[HSE06+D3] ordered Si₀.₅Ge₀.₅S [C2]: density = 2.684 g/cm³, mean distance to the nearest neighbour = 2.186 Å, mean distance from Si to its 4 nearest neighbours = 2.285 Å, mean distance from Ge to its 4 nearest neighbours = 2.317 Å
[GGA-PBEsol] Pd₄AuSnAs₂ [Immm]: density = 11.03 g/cm³, mean distance to the nearest neighbour = 2.606 Å, lattice constant a = 3.319 Å, lattice constant b = 5.749 Å, lattice constant c = 14.06 Å, mean distance from Au to its 9 nearest neighbours = 2.851 Å
[r2SCAN meta-GGA] HfTi₂Ru₆Fe₃C₃ [C2/m]: density = 9.829 g/cm³, mean distance to the nearest neighbour = 2.107 Å, lattice constant a = 9.466 Å, lattice constant b = 5.681 Å, lattice constant c = 6.823 Å, β of the conventional cell = 93.23 °
[r²SCAN+D3(BJ)] WSeS [Cm]: density = 8.433 g/cm³, mean distance to the nearest neighbour = 2.444 Å, lattice constant a = 5.600 Å, lattice constant b = 9.694 Å, lattice constant c = 6.658 Å, β of the conventional cell = 105.5 °
[HSE06+D3] AlGaTe5 [P1]: density = 5.291 g/cm³, mean distance to the nearest neighbour = 2.655 Å, mean distance from Al to its 4 nearest neighbours = 2.643 Å, mean distance from Ga to its 4 nearest neighbours = 2.653 Å
[r²SCAN+D3(BJ)] NiNb₂S₄TeSe [P1̄]: density = 5.210 g/cm³, mean distance to the nearest neighbour = 2.362 Å, lattice constant a = 6.459 Å, lattice constant b = 6.663 Å, lattice constant c = 9.222 Å, mean distance from Se to its 3 nearest neighbours = 2.519 Å
[r2SCAN meta-GGA] Cu₄P₄As₇N [P1]: density = 5.152 g/cm³, mean distance to the nearest neighbour = 2.180 Å, lattice constant a = 6.302 Å, lattice constant b = 6.423 Å, lattice constant c = 7.597 Å, mean distance from N to its 2 nearest neighbours = 1.734 Å
[r2SCAN meta-GGA] Sr₃AlGaAs₄ [Cm]: density = 4.450 g/cm³, mean distance to the nearest neighbour = 2.642 Å, lattice constant a = 14.27 Å, lattice constant b = 4.234 Å, lattice constant c = 10.17 Å, β of the conventional cell = 126.8 °
[r2SCAN meta-GGA] ZrFeNi₂Pd₂ [Imm2]: density = 9.118 g/cm³, mean distance to the nearest neighbour = 2.544 Å, lattice constant a = 4.830 Å, lattice constant b = 5.209 Å, lattice constant c = 6.909 Å, mean distance from Ni to its 6 nearest neighbours = 2.457 Å
[HSE06 hybrid DFT] cubic BaSnO3 [Pm-3m]: density = 7.211 g/cm³, mean distance to the nearest neighbour = 2.231 Å, mean distance from Sn to its 6 nearest neighbours = 2.061 Å [expt.: density = 7.24 g/cm³ (cubic, 298 K)]
[HSE06+D3] ScSb₃Se₄S₂ [Pm]: density = 5.001 g/cm³, mean distance to the nearest neighbour = 2.627 Å, lattice constant a = 7.008 Å, lattice constant b = 3.883 Å, lattice constant c = 9.937 Å, β of the conventional cell = 104.0 °
[GGA-PBEsol] ordered CsZn₀.₇₅Cd₀.₂₅As [I4̄2m]: density = 5.562 g/cm³, mean distance to the nearest neighbour = 2.892 Å, lattice constant a = 6.282 Å, lattice constant c = 17.25 Å, mean distance from Cd to its 4 nearest neighbours = 2.727 Å, mean distance from Zn to its 4 nearest neighbours = 2.625 Å